r2SCAN-D4/SMD//B3LYP-D4 run on Zr-O bond-breaking reaction in wet etching of Zr silicate by aqueous HF (cluster model ZrF3-OSi(OH)3), 1 M etchant, 3 more waters treated explicitly, bond from the metal to the incoming group forms first (remark: this method missed its lab check; the change with temperature is unreliable; the metal has fewer neighbors than in many solids, so may react far more easily than its film; the metal may hold too few waters; ωB97M-V's barriers on metals are below measured ones; forms with a further bridge, which can be much lower, were left out) finished: log10 of the reaction rate per bond in 1/s from the Eyring equation at 80 °C with 1 M etchant = 7.6
r2SCAN-D4/SMD//B3LYP-D4 run on aqueous etch step in which acetic acid breaks the Ga-N bond of the GaN model cluster Ga(OH)2(H2O)-NHGa(OH)2(H2O), 1 M etchant, 3 more waters treated explicitly, bond from the metal to the incoming group forms first (remark: this method missed its lab check; the change with temperature is unreliable; the metal has fewer neighbors than in many solids, so may react far more easily than its film; the metal may hold too few waters; ωB97M-V's barriers on metals are below measured ones; forms with a further bridge, which can be much lower, were left out) finished: log10 of the reaction rate per bond in 1/s from the Eyring equation at 80 °C with 1 M etchant = 4.7
ωB97M-V/C-PCM//B3LYP-D4 run on aqueous Zr(OH)3-OZr(OH)3 + F⁻ reaction (Zr–O cleavage, ZrO2 cluster model), 1 M etchant, 6 more waters treated explicitly, bond from the metal to the incoming group forms first (remark: this method missed its lab check; the change with temperature is unreliable; the metal has fewer neighbors than in many solids, so may react far more easily than its film; the metal may hold too few waters; ωB97M-V's barriers on metals are below measured ones; forms with a further bridge, which can be much lower, were left out) finished: log10 of the reaction rate per bond in 1/s from the Eyring equation at 80 °C with 1 M etchant = 4.8
PBE0-D3(BJ)/SMD//B3LYP-D4 run on H3PO4/H3O⁺ etching step on Si(OH)2-O in the Si(OH)2O(SiH2O)4 ring model of SiO2, cleaving its Si-O bond in water, 3 more waters included explicitly, 1 mol dm⁻³ etchant with its components already associated, proceeds associatively (remark: this method missed its lab check; the change with temperature is unreliable) finished: log10(k_Eyring/s⁻¹) per bond at 80 °C with 1 mol/L pre-associated etchant = 1.3, log10(k_Eyring/s⁻¹) per bond at 160 °C with 1 mol/L pre-associated etchant = 1.2